| formula | space group | case | functional | remark | result |
|---|---|---|---|---|---|
| LiCd3 | Pm-3m | - | MACE-MPA-0 (machine-learned potential) | - | cell volume per atom 20.6 Å³/atom |
| GeSiO4 | P2_1 | (001) surface plane, 7.0 Å slab | DFT-PBEsol | - | average nearest-neighbor distance ⟨d_NN⟩ 1.628 Å; extent of the slab's atomic coordinates along the surface normal 6.515 Å; shortest interatomic contact 1.622 Å |
| PtIrPd2Ge2Si2 | Pm | - | MACE-MPA-0 (machine-learned potential) | - | bulk modulus B 151 GPa |
| CuIn2O4 | Fd-3m | - | DFT (LDA) | - | DOS within ~0.4 eV of E_F 0.537 states/eV per atom; spin polarization near the Fermi level -59.79 %; maximum local spin moment 0.548 μ_B |
| NbW3Se8 | Pmm2 | - | optB88-vdW | - | DOS within ~0.4 eV of E_F 0.287 states/eV per atom |
| orthorhombic KCNS | - | - | r2SCANh | - | theoretical largest energy gap near the Fermi level 5.228 eV; theoretical ε(lowest unoccupied) − ε(highest occupied) 5.228 eV |
| PdNi | R-3m | (11-20) surface plane, 4.0 Å slab | DFT-PBEsol | doubtful: it includes the strain energy of another functional's geometry | surface energy γ 2.11 J/m² |
| BiSb3S3Te3 | Cm | nanosheet, 2-layer-thick film | PBE+D3(BJ) | doubtful: the gap is so narrow that the bands may be inverted | electron effective mass m* 0.13 m0 |
| YScTa2O8 | P2 | neutral interstitial O, 24-atom supercell | DFT-PBE | - | theoretical largest energy gap near the Fermi level 3.740 eV; theoretical ε(lowest unoccupied) − ε(highest occupied) 3.740 eV |
| LiAu2 | P-3m1 | neutral Li vacancy, under +1.2% of biaxial strain in the (0001) plane ({111} on the underlying cubic axes), 27-atom cell, Li-rich | DFT-PBEsol | - | formation enthalpy 1.30 eV |
| InAlAsSb | P3m1 | (11-20) surface, 4.3 Å film | DFT (LDA) | - | surface energy γ 0.47 J/m² |
| InGaSeTe | Cm | sheet, 1 layer | HSE06@PBE | doubtful | ionization potential (IP) 5.67 eV |
| In2GaP3 | Imm2 | (100) surface plane, 4.0 Å slab | HSE06@PBE | - | theoretical E_gap 2.46 eV |
| In2GaAlSb3As | Pmm2 | - | PET-OMat-S (machine-learned potential) | - | cell volume per atom 31.5 Å³/atom |
| Bi2FeAlO6 | R3 | neutral F interstitial defect, 30-atom supercell | DFT-PBE | - | net magnetic moment of the simulation cell (spin only) 14 μ_B; maximum local spin moment 3.951 μ_B |
| TiNbO4 | Cmmm | (010) surface, 13.4 Å film | DFT (LDA) | - | average nearest-neighbor distance ⟨d_NN⟩ 1.925 Å; extent of the slab's atomic coordinates along the surface normal 12.74 Å; shortest interatomic contact 1.797 Å |